Simulation summary

Compound & Case & Method & Remark & Result \\
\hline
short-circuited Mo(110)/HfO2(001)/Mo(110) capacitor with a polar Pca2_1 film & 8 cation planes thick, bcc Mo strained to fit the film, abrupt single-domain model, polarization counted from cubic fluorite, with 1/2 N added for each outermost cation at its top interface, polarized toward the top interface, planes counted from the interface that the polarization points away from & r2SCAN+rVV10 & not checked against measurements & plane-resolved DOS at E = E_F in cation plane no. 7 0.0066 per eV per cation; plane-resolved DOS at E = E_F in cation plane no. 8 0.13 per eV per cation \\
a shorted capacitor of wurtzite Zn0.67Mg0.33O (0001) between Ir-ended IrAl(001) electrodes & 8 cation planes thick, ordered alloy with zigzag chains of the rarer cation, CsCl-type IrAl strained to fit the film, abrupt single-domain model, planes counted from the interface that the polarization points away from & r2SCAN+rVV10 & not checked against measurements; the electrode is strained by up to 6.2% & plane-resolved DOS at E = E_F in cation plane no. 7 0.018 per eV per cation; plane-resolved DOS at E = E_F in cation plane no. 8 0.079 per eV per cation \\
short-circuited RuAl(110)/Hf0.5Zr0.5O2(001)/RuAl(110) capacitor with a ferroelectric Pca2_1 film & 8 cation planes thick, ordered alloy, CsCl-type RuAl strained to fit the film, abrupt single-domain model, polarization counted from cubic fluorite, with 1/2 O removed and 1/2 F added for each outermost cation at its top interface, polarized toward the top interface, planes counted from the interface that the polarization points away from & r2SCAN+rVV10 & not checked against measurements & plane-resolved DOS at E = E_F in cation plane no. 7 0.0046 per eV per cation; plane-resolved DOS at E = E_F in cation plane no. 8 0.11 per eV per cation \\
short-circuited capacitor of tetragonal P4mm PbZr0.5Ti0.5O3(001) with O-terminated IrO2(101) electrodes & 11 cation planes thick, ending in (Zr,Ti)O2, ordered alloy, rutile IrO2 strained to fit the film, abrupt single-domain model, planes counted from the interface that the polarization points away from & r2SCAN+rVV10 & not checked against measurements; the electrode is strained by up to 5.9%; an electrode reconstructed & plane-resolved DOS at E = E_F in cation plane no. 7 2.8e-05 per eV per cation; plane-resolved DOS at E = E_F in cation plane no. 8 0.00014 per eV per cation; plane-resolved DOS at E = E_F in cation plane no. 9 0.0011 per eV per cation; plane-resolved DOS at E = E_F in cation plane no. 10 0.010 per eV per cation; plane-resolved DOS at E = E_F in cation plane no. 11 0.044 per eV per cation \\